Computed values

Mo2Ba3O7 [I4/mmm], bands: r2scan, kelvin: 600 / r2SCAN+DMFT on the frontier bands at 600 K, paramagnetic / Eg from paramagnetic frontier-band DMFT: 0.0 eV / single-axis long-lived local moment of the paramagnetic phase with the frontier bands treated in DMFT: 0.7 μ_B
cubic MoBaO3, bands: r2scan, kelvin: 600 / r2SCAN+DMFT on the frontier bands at 600 K, paramagnetic / Eg from paramagnetic frontier-band DMFT: 0.0 eV